hybrid DFT (HSE06) predicts that BaCu2Si (space group R-3m) (remark: without LO-TO splitting) has a highest zone-center phonon frequency of 289 cm-1. hybrid DFT (HSE06) predicts that Fe3Al2Sn (space group P-3m1) (remark: without LO-TO splitting) has a highest zone-center phonon frequency of 294 cm-1.